Calculated properties

[DD-r2SCANH with spin-orbit coupling] platinum(IV) selenide [R-3m]: calculated band gap = 0.80 eV; vs lab value: PtSe2 (1T, P-3m1): band gap 0.62 eV (film, bilayer, scanning tunneling spectroscopy)
[r²SCAN] Heusler Ru2TaAl(111) surface: surface energy = 3.50 J/m²
[PBEsol, harmonic] Tb5YN4 [P-3m1], element: Y: lowest optical phonon at Γ (negative if imaginary) by PBEsol = 32 cm⁻¹, highest phonon at Γ without the LO shift by PBEsol = 506 cm⁻¹, lowest phonon among the waves that double the cell (negative if imaginary) by PBEsol = 11 cm⁻¹, most imaginary phonon (negative, or 0 if there is none) by PBEsol = 0 cm⁻¹, top of the phonon spectrum by PBEsol = 515 cm⁻¹, mean phonon frequency by PBEsol = 235 cm⁻¹
[r²SCAN] LuMgHf2N4(110) surface [Imma]: work function = 1.83 eV
[r²SCAN] Ra3SiO [Pnma]: density = 7.02 g/cm³, energy above competing phases = 32 meV/atom, cohesive energy = 3.58 eV/atom
[HSE06, with a core hole and no reference] Sn3W2O9 [P63/m], element: O: mean O 1s binding energy with a core hole in HSE06 = 528.48 eV
[r2SCAN+rVV10] ordered CdTe0.75Se0.25(122) surface [Pmm2]: surface energy = 0.39 J/m²
[r²SCAN] ScMn6Si6 [P6/mmm]: magnetic moment = 0.00 μB per atom
[G₀W₀@r2SCAN] ordered CdGeAs0.5P1.5 [C2], start: r²SCAN, carriers: holes: hole mass by G0W0, in the lightest direction = 0.18 mₑ, hole mass by G0W0, in the heaviest direction = 0.50 mₑ, assured density-of-states mass of the holes by G0W0 = 0.31 mₑ, complexity factor of the holes by G0W0 = 1.0, assured complexity factor of the holes by G0W0 = 1.0
[DD-r2SCANH with spin-orbit coupling] Lu2GeO5 [C2/c]: calculated band gap = 6.89 eV
[r²SCAN] Y3Ge7 [Cmmm]: shear modulus = 44 GPa, Young's modulus = 110 GPa
[PBEsol] LaO [Fm-3m]: formation energy = -2.94 eV per atom
[r2SCAN, for the best-conducting or the mean polarisation] Ca3ErO4 [Pm-3m]: photon energy at which transitions between bands give an ε2 of 1 for the best-conducting or the mean polarisation = 1.10 eV, energy of the lowest plasmon for the best-conducting or the mean polarisation = 2.37 eV
[r2SCAN+rVV10] Ag3SbSe2S2(110) surface [Pmn2_1]: surface energy = 0.34 J/m²
[derived from AMSET without the carriers' screening of phonons (r2SCAN's bands fitted to HSE06's, with spin-orbit coupling), and from the phonons' Boltzmann equation (r2SCAN)] La3Au3Bi2Sb2 [I213], temperature: 300: peak figure of merit with holes at 900 K for the lattice scaled from 300 K = 2.27
[r²SCAN] NiAs-type AlP [P63/mmc]: volume = 16.0 Å³ per atom
[vdW-DF-cx] SrSbSe2F [P4/nmm]: volume = 23.8 Å³ per atom
[r2SCAN+rVV10] Ba2HfS4 [I4/mmm]: density = 5.06 g/cm³, energy above competing phases = 1 meV/atom, cohesive energy = 5.61 eV/atom
[r²SCAN] TiSnF6 [P1]: electronic permittivity by r2SCAN = 2.92
[r²SCAN] NbMoN [P4/nmm]: volume = 12.4 Å³ per atom
[r2SCAN+rVV10] AgGaGeSiP4 [I-4]: density = 4.19 g/cm³, energy above competing phases = 14 meV/atom, cohesive energy = 3.85 eV/atom
[r²SCAN] TmSiO [R-3m], (01-15) surface: surface energy = 1.18 J/m²
[r²SCAN] MnV2O6 [Pbcn]: magnetic moment = 0.56 μB per atom
[r2SCAN+rVV10] B2AsP(11-26) surface [R3m] (remark: may be polar): surface energy = 2.00 J/m²